Calculated properties

We ran PET-OMat-S (machine-learned potential) on FePd2Se2 in Ibam (-2.4% uniaxial strain along [010], other dimensions held) and found that its strain energy is 5.265 meV atom⁻¹ and its axial stress under uniaxial loading (tensile positive) is -4.545 GPa.

When tetragonal RhReHf2 in P4/mmm, tetragonal is calculated with rSCAN, the electronic density of states near the Fermi level (within about 0.2 eV) is 0.299 states/eV per atom.

When tetragonal Ir4TaCa2Si3 in P-4m2, tetragonal is calculated with SevenNet-0 (machine-learned potential), the elastic tensor component C44 is 37.13 GPa, the isotropic Poisson ratio (VRH) is 0.395, the isotropic aggregate VP is 4.554 km s⁻¹, the polycrystalline shear wave velocity is 1.898 km s⁻¹ and the elastic-constant Debye temperature TD is 245.1 K.

When IrAuS4 in P2/m is calculated with MACE-MPA-0 (machine-learned potential), the modulus of rigidity (Hill average) is 36.15 GPa, the modulus of elasticity (Hill average) is 89.49 GPa, the isotropic Poisson ratio (VRH) is 0.238, the isotropic aggregate VP is 3.756 km s⁻¹, the polycrystalline shear wave velocity is 2.203 km s⁻¹ and the elastic-constant Debye temperature TD is 271.4 K.

When monoclinic SbTeSe3 in P21/m, monoclinic is calculated with PET-OMat-S (machine-learned potential) (remark: doubtful: it relaxed to a cell whose proportions differ from the given one's by over 8%; without LO-TO splitting), the highest optical phonon frequency at Γ is 235 cm⁻¹.

We ran r²SCAN+rVV10 on trigonal CMn2 in P-3m1, trigonal and found that its magnetic moment is 1.68 μ_B/atom.

When monoclinic AlTlHg2Cl4 in Cm, monoclinic is calculated with DFT (PBEsol), the calculated density is 5.216 g/cm3, the mean nearest-neighbour distance is 2.515 angstrom, the a-axis length is 6.102 angstrom, the unit-cell parameter b is 13.00 angstrom, the lattice parameter c is 6.287 angstrom and the conventional unit-cell parameter β is 98.59 °.

When monoclinic C10F4N4S4 in P21/c, monoclinic is calculated with SCAN+rVV10 (remark: doubtful), the hole eff. mass (directional harmonic avg.) is 2.119 m0.

We ran HSE06 hybrid DFT on tetragonal CoMn4Hf5 in P4/mmm, tetragonal (in the unit cell of Hf5Ru4Co) and found that its theoretical bandgap energy is 0.00 eV.

When monoclinic ordered In0.75Ga0.25Se0.75S0.25 in Cm, monoclinic ((100)-plane biaxial strain: -1%) is calculated with r²SCAN+D3(BJ), the average volume per atom is 27.1 Å3/atom.

We ran EV93 on tetragonal AlNa2H5 in P4/mmm, tetragonal ((110)-plane biaxial strain: +3.6%) and found that its hole eff. mass (directional harmonic avg.) is 1.154 m0 and its median optical excitation energy is 7.473 eV.

We ran r²SCAN+SOC on tetragonal ordered TiCuGe0.5Si0.5Sb in P-4m2, tetragonal and found that its average volume per atom is 16.9 Å3/atom.